Calculated properties

[DFT-PBEsol] NbNiSi (Pnma), after r2SCAN structural relaxation, unit cell with b < a < c: specific Sharvin conductance, (111) plane = 0.400 ×10¹⁵ S/m²
[r2SCAN-D4/SMD//B3LYP-D4] HF-induced Si-Br cleavage in SiH2(SiH3)-Br (halogen-etched Si cluster model, aqueous), extra explicit waters: 3, etchant: 1 M, mechanism: associative (remark: this method missed its lab check; no saddle was found, so a constrained structure stands in for it): G(TS2) − G(separated reactants) for the Si–Br bond-breaking step at 25 °C = 32.6 kJ mol⁻¹
[HSE06 on r2SCAN+rVV10 geometries] antipolar orthorhombic (Pbca) ZrO2 doped with 18.8 cat.% La, charge-compensated by oxygen vacancies on 4.69% of the O sites, zero stress, one Zr26La6O61 special quasirandom structure (SQS) (remark: not checked against measurements): calculated bandgap (counting any defect levels) = 5.07 eV
[PBEsol + defect scattering theory] TiSi2 (Fddd), indium-for-titanium substitution, lattice parameters ordered a < b < c (remark: not checked against measurements): Tr(Δρ0)/(3c) (c → 0) = 39.2 μΩ cm per at.%
[RPBE] Mo (Im-3m), helium in an interstitial position, at the lowest point of the migration energy curve (remark: the same calculation in PBEsol missed its lab check): lowest principal elastic dipole moment (positive sign: defect expands the lattice) = 10.4 eV, intermediate eigenvalue of the elastic dipole tensor (positive for lattice expansion) = 10.5 eV, largest principal value of the elastic dipole tensor (positive for lattice expansion) = 10.5 eV
[DFT (r2SCAN)] Ge (Fd-3m), under a constant hydrostatic pressure of 8 GPa, in shear on (111) along [11-2], other stresses relaxed, stress and strain counted from the hydrostatic state: strain normal to the shear plane at 1.4% shear strain = 0.0 %, strain normal to the shear plane at 3.5% shear strain = 0.0 %, strain normal to the shear plane at 7% shear strain = 0.1 %, strain normal to the shear plane at 10.5% shear strain = 0.1 %, strain normal to the shear plane at 14% shear strain = 0.2 %, strain normal to the shear plane at 17.5% shear strain = 0.2 %
[RPBE on rescaled r2SCAN geometries] Cu (Fm-3m), Mo-Cl complex formed by replacing two Cu atoms with one Mo and one Cl, 108-site supercell, pair separation 2.44 Å, lattice-site separation 2.53 Å, 4 common host neighbors (remark: the same calculation in r2SCAN missed its lab check on indium's pairs in Cu and Ag): pair binding energy (positive when binding is favorable) = 0.073 eV
[DFT (LDA)] polar orthorhombic (Pca21) ZrO2 with Sr on 3.12% of the cation sites and compensating vacancies on 1.56% of the O sites, (001) film at 0% biaxial strain, one quasi-random Zr31SrO63 cell (remark: not checked against measurements): average low-frequency dielectric constant at constant strain = 24.8, εzz^S (static, z along the film normal) = 26.8, mean optical dielectric constant = 5.43, static k value along the long a-axis at fixed strain = 21.4, constant-strain static dielectric constant, b-axis component = 26.2, low-frequency dielectric constant along [001], the polar axis, at constant strain = 26.8
[rev-vdW-DF2//r2SCAN+rVV10] AlMe3 adsorbed on fluorinated bixbyite Y2O3(111), with 9.3 F per nm², coverage 0.52 per nm², intact (remark: not checked against measurements; one of several forms of this termination; counts from the monomer, though the vapour can be largely dimers): adsorption energy (negative if bound) = -1.80 eV
[r2SCAN+rVV10] Mg-for-Al and O-for-N co-substitution pair at the (21-30) 180° domain wall of wurtzite-structure AlN, IDB* wall with one kink per 2.5 unit cells, moving by kink propagation, q = 0, defect sites (0.333, 0.667, 0) and (0.333, 0.667, -0.5) in the non-polar parent cell, wall area per defect 82 Å² (remark: not checked against measurements): binding energy between defect and domain wall, Eb > 0 for attraction = 0.081 eV, magnitude of the defect energy difference between the two domains = 0.513 eV
[LAK ΔSCF on r2SCAN geometries] amorphous In-Ga-Zn-O (In:Ga:Zn = 2:1:2), In atom (neighbours O at 2.10, 2.11, 2.12, 2.16 and 2.32 Å; nearest metal Zn at 3.07 Å), pristine, quenched model 1 (remark: not checked against measurements; a learned potential made the glass): In 3d core-level shift (CLS) from the mean In binding energy in the pristine film = -0.21 eV
[r2SCAN+rVV10] vitreous Si3N4, one Kr atom, static, min.-energy site, 1 cell, d(center–nearest atom) = 2.33 Å in pristine glass, min. contact d(Kr···N) = 2.60 Å (remark: a learned potential made the glass): highest harmonic frequency of the guest (host atoms fixed) = 200 cm⁻¹, 2nd highest harmonic frequency of the guest (host atoms fixed) = 140 cm⁻¹, 3rd highest harmonic frequency of the guest (host atoms fixed) = 100 cm⁻¹
[ωB97M-V/C-PCM//B3LYP-D4 with no outer waters] the aqueous equilibrium [Ni(H2O)6]²⁺ + C2H4N4 ⇌ [Ni(C2H4N4)(H2O)5]²⁺ + H2O, ligand, in any protonation state: 3-amino-1,2,4-triazole (remark: the same calculation in ωB97M-V/SMD missed its lab check): log₁₀ K_bind (25 °C) = 5.0
[DFT (r2SCAN)] indium gallium oxide (amorphous, 1 In per 2 Ga), O atom (bonded to 2 In and 2 Ga; 3.77 Å from the defect) at an O vacancy holding one H (charge -1; as H on metal; the missing O was bonded to 2 In and 2 Ga; nearest metals Ga at 1.9 Å, Ga at 2.4 Å, In at 2.5 Å, In at 2.6 Å and In at 2.7 Å) (remark: not checked against measurements; a learned potential made the glass; metals trap two of the electrons, and in HSE06 such forms are almost never as stable as charge +1; without the cell's charged background, about 0.2 eV higher per unit of positive charge; with the core hole its sign may differ): initial-state O 1s binding energy relative to the average for oxygen in the defect-free film = 0.02 eV, initial-state O 1s core-level binding energy shift relative to the same atom in the defect-free structure = 0.05 eV
[hybrid DFT (HSE06)] diamond cubic Si, indium–vacancy pair (In_{Si}–V_{Si}), charge -2, spin 1/2, about C2h symmetry, nucleus: Si with 4 Si at 2.35 to 2.36 Å, 3.91 Å from the atom with the most spin, mean of 4 alike (remark: the isotropic part lacks core polarization): weakest principal silicon-29 hyperfine coupling = -7.20 MHz, ²⁹Si hyperfine parameter A2 (principal values ordered by magnitude) = -7.48 MHz, ²⁹Si principal hyperfine coupling constant of largest magnitude = -13.1 MHz
[DFT (r2SCAN)] 4H-SiC (P63mc), interstitial N next to interstitial N, 4H polytype, charge 0, on the C site with 4 Si at 1.89 Å (remark: such values missed their lab check): initial-state chemical shift of the carbon 1s binding energy for one atom 3.5 Å from the centre of the defect, referenced to the perfect lattice = -0.15 eV, initial-state chemical shift of the carbon 1s binding energy for one atom 4.9 Å from the centre of the defect, referenced to the perfect lattice = -0.34 eV
[hybrid DFT (HSE06)] zincblende InAs, oxygen-for-arsenic substitution: minimum O–In interatomic distance in charge state +1 = 2.22 Å, off-centre displacement of the O atom at charge +1 = 0.45 Å
[r2SCAN+rVV10] α-cristobalite SiO2(101) with 4.9 single silanols per nm², band of the Hf-N stretch of N bonded to two C and Hf (mixed with the rock of CH3 bonded to N; the 2nd highest in wavenumber of 3 such; one mode per cell) at the reacting site after the step O-H* + Hf(NEtMe)4 → O-Hf(NEtMe)3* + HNEtMe, 1.6 nm² cell (remark: the product may have lower forms): d_avg of the bonds involved in the stretching mode = 2.038 Å, Cartesian IFC between the bonded atoms in the bond direction = 17.3 eV/Å², contrib. of named motion to band = 37 %
[LAK + defect scattering theory] RhSi (P213), off-center O on the Rh site (remark: not checked against measurements; only the initial slope, as a whole at.% may add far less): dilute-limit defect resistivity per at.% = 385 μΩ cm per at.%
[DFT (LDA)] polar orthorhombic (Pca21) Hf0.5Zr0.5O2 with W on 12.5% of the cation sites and compensating vacancies on 6.25% of the cation sites, stress-free, one quasi-random Zr14Hf12W4O64 cell, single domain, axis 1 the long one and 3 along the polarization as counted from fluorite (remark: not checked against measurements): elastic stiffness C11 = 183 GPa, elastic stiffness C22 = 307 GPa, elastic stiffness C33 = 274 GPa, elastic stiffness C23 = 105 GPa, elastic stiffness C13 = 36 GPa, elastic stiffness C12 = 100 GPa
[scalar-relativistic r2SCAN] isolated neutral I–Bi diatomic system, b = 0 trajectory on the lowest electronic state found, as a function of relative translational energy (remark: not checked against measurements): closest-approach distance at 300 eV = 1.062 Å, closest-approach distance at 1000 eV = 0.794 Å, closest-approach distance at 3000 eV = 0.581 Å
[hybrid DFT (HSE06)] oxygen vacancy with incorporated nitrogen near the interface between amorphous Al2O3 and the amorphous InGa3Zn2O8 beneath it, 2.6 Å deep in a-InGa3Zn2O8, measured from interface 1 (remark: one site in one model; a metastable level; the glass itself may hold the carrier; this method missed its lab check): thermodynamic transition level ε(+1/0) relative to the valence band maximum of amorphous InGa3Zn2O8 = 2.85 eV, thermodynamic transition level ε(0/-1) relative to the valence band maximum of amorphous InGa3Zn2O8 = 2.00 eV
[LAK on r2SCAN geometries] amorphous Ga2O3, O atom (bonded to 3 Ga; to 4 Ga without the defect; 2.68 Å from the defect) at interstitial H (charge -1; as a hydroxyl; nearest metals Ga at 2.4 Å, Ga at 2.5 Å, Ga at 2.5 Å, Ga at 2.6 Å and Ga at 2.7 Å) (remark: such values missed their lab check; a learned potential made the glass; metals trap two of the electrons, and in HSE06 such forms are almost never as stable as charge +1; includes a lasting rearrangement of the glass): nuclear quadrupole coupling constant C_Q of ¹⁷O = 4.29 MHz
[PBEsol ΔSCF on r2SCAN+rVV10 geometries] OH-terminated m-HfO2(-111) (terminal OH: 2.3 nm⁻², bridging OH: 2.3 nm⁻²), surface O atom (bonded to 2 Hf, and to C of the adsorbate; 0.6 Å below the adsorbate-free surface's top heavy atom) beside intact adsorbed CoCp(CO)2, surface coverage 0.76 nm⁻² (remark: its lab check passed, but had no case like this; a bond of the surface opens; less sure, as electrons probably drifted into a level that the hole pulls down): O 1s BE (vs. E_vac of the adsorbate-free surface, one-point calibration to experiment) = 536.76 eV, O 1s core-level shift with respect to the substrate line = 1.42 eV
[optB88-vdW//r2SCAN+rVV10] bare (0001) face of ruthenium, tricarbonyl(trimethylenemethane)ruthenium adsorbed on a full inhibitor layer of methanethiol (bound by MeSH → CH3S* + ½ H2; 6.3 per nm²), 1.57 nm² supercell (remark: not checked against measurements): ΔE_ads for the molecularly adsorbed state (negative = stable) = -0.40 eV
[rev-vdW-DF2] bare Au(111), ordered monolayer of the phosphonic acid C18H39O3P (R-PO(OH)2 → RPO3H* + ½ H2, R = octadecyl) (remark: this kind of calculation missed its lab check; without the herringbone reconstruction): most favourable monolayer density in terms of energy per molecule (of 3.43, 3.92 and 4.58) = 4.58 molecules/nm²
[harmonic transition-state theory on rev-vdW-DF2] *AlCl4 → *AlCl3 + *Cl on RuAl(100) (Al-terminated) (remark: this method missed its lab check on barriers): log10 kf(200 °C) in s⁻¹ = 10.5, log10 kf(300 °C) in s⁻¹ = 10.9, log10 kf(400 °C) in s⁻¹ = 11.2, common logarithm of the rate constant of the back reaction in s⁻¹ per site, at 300 °C and unit coverages = 10.1
[CCSD(T)//PBE0-D3(BJ)] gas-phase reaction ZrHCl3 → ZrHCl2 + Cl (remark: not checked against measurements): BDE_298 = 492.1 kJ mol⁻¹
[ωB97X-D3(BJ)] pre-reactive complex for MoF6 + cyclo-(NHSiH2NHSiH2) → Mo(NHSiH2NHSiH2F)F5 (gas phase), singlet; second reactant: a molecular model of a silazane ring of two Si; surface modeled: silicon nitride: net charge of the first reactant fragment from Hirshfeld population analysis = -0.20 e
[DFT (r2SCAN)] Ir_i in amorphous Cu50Zr50, optimized from starting points in the largest free-volume pockets, avg. over sites (remark: not checked against measurements; a learned potential made the glass): insertion energy relative to bulk Ir = -1.41 eV
[ωB97M-V//PBE0-D3(BJ)] gas-phase reaction MoO2(acac)2 + H2 → MoO2H(acac) + Hacac, acac: acetylacetonato (remark: not checked against measurements): ΔH(298 K) of reaction = 107.3 kJ mol⁻¹, ΔGr at 298 K and 1 bar = 78 kJ mol⁻¹, ΔGr at 500 K and 1 bar = 58 kJ mol⁻¹, ΔGr at 700 K and 1 bar = 39 kJ mol⁻¹
[LAK + Boltzmann transport with a constant relaxation time] FeB-type TiSi, crystal structure from r²SCAN, cell edges b, c, a in order of increasing length (remark: the same calculation in r2SCAN missed its lab check on Hall coefficients for a constant mean free path; a component's sign depends on the scattering that is assumed): 295 K ordinary Hall coeff. (low field, B along a, − for electrons, + for holes) = -12.0 ×10⁻¹⁰ m³/C, low-field ordinary Hall constant at 295 K for a field applied along the b direction (positive if hole-like) = -26.6 ×10⁻¹⁰ m³/C, weak-field ordinary Hall constant at 295 K for a c-axis field (positive if hole-like) = -4.79 ×10⁻¹⁰ m³/C, direction-averaged ordinary low-field Hall coefficient RH at 295 K (negative for electrons) = -14.5 ×10⁻¹⁰ m³/C